DFT results

Zr₃NbBi, (001)-oriented film, about 11 Å thick (on the ordered crystal's own axes), with Sn for the outermost Bi by PBEsol → work function φ 4.4 eV
(110)-oriented V₃Rh₂Pt surface (space group P4/mmm), 5.7 Å film by r2SCAN+rVV10+SOC → work function φ 4.8 eV
(010)-oriented Sr₄Cu₂Al₃ surface (space group C2/m), 4.0 Å film by r2SCAN → work function φ 2.3 eV
(112̄0)-oriented SrNiCuSi surface (space group R3m), 6.1 Å film by PBEsol → work function φ 3.5 eV
Ir3Ni (space group I4/mmm), (100) surface, 5.6 Å film by optPBE-vdW → work function φ 5.5 eV
(110)-oriented Rh₈Pd surface (space group I4/mmm), 11.4 Å film by r2SCAN+rVV10 → work function φ 5.2 eV
(010)-oriented Sc₅ZrSb₆ surface (space group C2/m), 12.3 Å film by r2SCAN → work function φ 4.0 eV
(010)-oriented Sc₃FeC₄ surface (space group Immm), 10.8 Å film by r2SCAN → work function φ 4.1 eV
(101̄0)-oriented Sc₃CoIn surface (space group P6₃/mmc), 5.9 Å film by PBEsol → work function φ 3.7 eV
Ba8La (space group I4/mmm), (100) surface, 19.0 Å film by r2SCAN → work function φ 2.4 eV
LaCrAs₂, (112̄0)-oriented film, about 8 Å thick (on the ordered crystal's own axes) by PBEsol → work function φ 3.6 eV
(111)-oriented In₃Sn surface (space group Pm3̄m), 10.8 Å film by LDA → work function φ 4.0 eV
(112̄0)-oriented PdNi₅ surface (space group P6̄m2), 3.8 Å film by vdW-DF-C09 → work function φ 4.5 eV
(110)-oriented MgTiIrGa surface (space group F4̄3m), 15.3 Å film by LDA → work function φ 3.7 eV
ZrTa2C3 (space group C2/c), (010) surface, 14.3 Å film by r2SCAN+rVV10+SOC → work function φ 3.4 eV
(100)-oriented ScHf₂Si₂ surface (space group P4/mbm), 10.5 Å film by HSE06 → work function φ 3.6 eV
Hf2VS4Te2 (space group C2/m), sheet, 2 layers by HSE06+D3(BJ) → work function φ 6.1 eV
(100)-oriented IrGe surface (space group Pnma), 13.9 Å film by r2SCAN+D3(BJ) → work function φ 4.9 eV
(110)-oriented TiPdCuIn surface (space group F4̄3m), 8.9 Å film by LDA → work function φ 4.3 eV
Ta2NbW5 (space group I4/mmm), (100) surface, 9.0 Å film by r2SCAN → work function φ 4.8 eV
Sc3RhAu2 (space group P4/mmm), (110) surface, 9.3 Å film by vdW-DF3-opt2 → work function φ 3.9 eV
(112̄0)-oriented CaTaN₂ surface (space group R3̄m), 9.4 Å film by MVS → work function φ 2.2 eV
(101)-oriented CaNi₂Cu₄ surface (space group I4/mmm), 11.3 Å film by PBEsol → work function φ 4.6 eV
Cu₇Zn₂, (101̄0)-oriented film, about 12 Å thick, with Au for the outermost Cu by HSE06 (remark: doubtful) → work function φ 4.7 eV
(001)-oriented Ba₂IrO₄ surface (space group I4/mmm), 13.2 Å film by PBEsol → work function φ 2.0 eV
Zr2Ni2In (space group Cmmm), (110) surface, 15.0 Å film by MVS → work function φ 3.7 eV
(100)-oriented HfRuPdGa surface (space group I4̄m2), 4.2 Å film by r2SCAN+rVV10 → work function φ 4.1 eV
(110)-oriented La₆Co₂N surface (space group C2/m), 11.2 Å film by r2SCAN+rVV10+SOC → work function φ 2.6 eV
(100)-oriented RuRh₂Pt surface (space group I4/mmm), 7.6 Å film by r2SCAN+SOC → work function φ 5.2 eV
Fe2Mo (space group P63/mmc), (10-10) surface, 4.0 Å film by HSEsol (remark: doubtful) → work function φ 4.3 eV
Sc3Au2Cu (space group P4/mmm), (110) surface, 9.4 Å film by r2SCAN+rVV10+SOC → work function φ 3.8 eV
(110)-oriented B2 RhGa surface (space group Pm3̄m), 4.2 Å film by GAM → work function φ 4.6 eV